tetragonal Al4 Mg5 Zn4 [I4/m, No. 87] by r2SCAN -> zinc 3d density of states at the Fermi energy per eV per zinc atom 0.009, aluminum 3p density of states at the Fermi energy per eV per aluminum atom 0.39
YRh4Zn8 [I4/mmm] by r2SCAN -> DOS at the Fermi level 0.32 per eV per atom
orthorhombic La2 Mo1 N3 [Immm, No. 71] by r2SCAN -> interband contribution to ε2 at 3 eV 6.5, interband contribution to ε2 at 5 eV 7.2
Ni3Pt2B2 [C2/m] by r2SCAN -> K0 251 GPa
triclinic C2 Fe1 Mg1 O6 [P-1, No. 2] by r2SCAN+U shifted to the HSE06 gap -> absorption threshold for vertical transitions at α = 1 μm⁻¹ 4.73 eV, theoretical blueshift of the absorption onset from the bandgap 0.72 eV, absorption threshold for vertical transitions at α = 10 μm⁻¹ 6.44 eV, direct absorption coefficient at 589 nm 0.00 per μm, photovoltaic efficiency limit of a 0.5 μm film from direct optical transitions 0.0 %
Sr2Ge2Bi [Cmmm] by r2SCAN+rVV10 -> abs. cross section per particle volume (small sphere in water, 400–700 nm) 11 μm²/μm³, abs. cross section per particle volume (small sphere in water, 700–1350 nm) 11 μm²/μm³
orthorhombic La3 O7 U1 [Cmcm, No. 63] by HSE06 -> largest sphere-integrated U moment magnitude 0.87 Bohr magnetons
cubic Co1 Ge1 V6 [Pm-3, No. 200] by r2SCAN -> 3d orbital population per V atom (occupied states) 4.0, V 3d-band center vs. EF (occupied states) -1.79 eV, 3d orbital population per Co atom (occupied states) 7.7, Co 3d-band center vs. EF (occupied states) -2.48 eV, 4s orbital population per Ge atom (occupied states) 1.3, Ge 4s-band center vs. EF (occupied states) -9.97 eV
Tl2FeBr2F2 [C2/m] by HSE06 -> theoretical direct gap Eg^dir 3.68 eV, theoretical Eg^SOC 3.30 eV
tetragonal Co9 Fe2 Y1 [P4/mbm, No. 127] by r2SCAN -> volume 12.5 Å³ per atom
cubic Cu5 La1 [F-43m, No. 216] by r2SCAN -> La-site Vzz 0.00 ×10²¹ V/m²
orthorhombic F3 In1 Sn1 [Cmc21, No. 36] by r2SCAN+rVV10 -> in-plane electron mass 0.57 m0, DOS effective mass md* of the conduction band 1.1 m0, 300 K effective density of conduction-band states NC 2.8e+19 per cm³, splitting between the lowest and second-lowest conduction bands 0.00 eV, hole effective mass 1.7 m0, in-plane hole effective mass m*h,∥ 1.1 m0
tetragonal K2 O7 Sr1 U2 [I4/mmm, No. 139] by r2SCAN+U -> minimum U–O interatomic distance 1.99 Å, minimum K–O interatomic distance 2.63 Å, minimum Sr–O interatomic distance 2.87 Å
Ba2AlSe4 [P21/m] by HSE06 -> theoretical band gap Eg 0.00 eV
CaNi6Ga4 [P-6m2] by r2SCAN -> reflectance at a wavelength of 450 nm 49 %, reflectance at a wavelength of 550 nm 57 %, reflectance at a wavelength of 633 nm 59 %, reflectance at a wavelength of 650 nm 60 %
tetragonal Al1 Nb1 Zr2 [P4/mmm, No. 123] by r2SCAN -> mean atoms-in-molecules (AIM) basin volume for Zr 17.5 Å³, mean atoms-in-molecules (AIM) basin volume for Nb 22.8 Å³, mean atoms-in-molecules (AIM) basin volume for Al 22.0 Å³